{"formula": "ferroelectric LiNbO3", "case": "-3% uniaxial strain along [1-100], other dimensions held", "xc": "r²SCAN+D3(BJ)", "harmonic mean of the directional hole effective masses [m0]": 1.903}
{"formula": "BiSb3Se3Te3", "case": "freestanding sheet, -1.2% biaxial strain in its plane", "xc": "PBE", "harmonic mean of the directional hole effective masses [m0]": 0.223}
{"formula": "La2ScAlO6", "sg": "No. 127", "xc": "PBEsol", "remark": "doubtful", "harmonic mean of the directional hole effective masses [m0]": 0.958}
{"formula": "ordered Sc0.5Ga0.5N", "sg": "No. 166", "case": "-1.5% uniaxial strain along [0001]", "xc": "PBE", "harmonic mean of the directional hole effective masses [m0]": 0.713, "strain energy Es [meV atom⁻¹]": 2.891, "tension-positive uniaxial stress [GPa]": -5.605}
{"formula": "Mg2Zn4S3Te3", "sg": "No. 156", "xc": "LDA", "harmonic mean of the directional hole effective masses [m0]": 0.294}
{"formula": "PbGeO3", "sg": "No. 155", "xc": "PBE", "harmonic mean of the directional hole effective masses [m0]": 0.811, "Hill-averaged shear modulus GH [GPa]": 40.80, "isotropic Young's modulus in the Voigt–Reuss–Hill (VRH) scheme [GPa]": 110.6, "C11 [GPa]": 195.8, "C12 [GPa]": 108.8}
{"formula": "MgS", "sg": "P63mc", "case": "-2.25% biaxial strain in the (11-20) plane", "xc": "PBEsol", "harmonic mean of the directional hole effective masses [m0]": 0.668, "strain energy Es [meV atom⁻¹]": 5.039, "avg. in-plane stress (+ = tension) [GPa]": -1.496}
{"formula": "Cu2InAlSe4", "sg": "No. 164", "xc": "r²SCAN+D3(BJ)", "harmonic mean of the directional hole effective masses [m0]": 0.607}
{"formula": "InGaAl2P4", "sg": "Cm", "case": "-1.5% biaxial strain in the (001) plane", "xc": "PBEsol", "harmonic mean of the directional hole effective masses [m0]": 0.282, "strain energy Es [meV atom⁻¹]": 4.413, "avg. in-plane stress (+ = tension) [GPa]": -2.178}
{"formula": "Zn3S2Se", "sg": "P3m1", "case": "+1.2% biaxial strain in the (11-20) plane", "xc": "LDA", "harmonic mean of the directional hole effective masses [m0]": 0.287}
{"formula": "SnGeSi4N8", "sg": "No. 6", "case": "+2.4% uniaxial strain along [100]", "xc": "PBE", "remark": "doubtful", "harmonic mean of the directional hole effective masses [m0]": 1.364}
{"formula": "ordered Cd0.75Zn0.25S", "sg": "No. 6", "xc": "GLLB-SC", "harmonic mean of the directional hole effective masses [m0]": 0.484}
{"formula": "Zn3SSe2", "sg": "Cmc21", "case": "-3% biaxial strain in the (100) plane", "xc": "r2SCAN", "harmonic mean of the directional hole effective masses [m0]": 0.372, "strain energy Es [meV atom⁻¹]": 15.70, "avg. in-plane stress (+ = tension) [GPa]": -3.728}
{"formula": "KYZr2O6", "sg": "P4/mmm", "xc": "TPSS", "harmonic mean of the directional hole effective masses [m0]": 1.593}
{"formula": "WMoSe2Te2", "sg": "No. 156", "xc": "optB88-vdW", "harmonic mean of the directional hole effective masses [m0]": 0.937}
{"formula": "CsRbLu2Se4", "sg": "P-1", "case": "P-1 order", "xc": "PBE", "harmonic mean of the directional hole effective masses [m0]": 0.406, "energy difference ΔE with respect to the C2/m ordered configuration [meV atom⁻¹]": 0.423}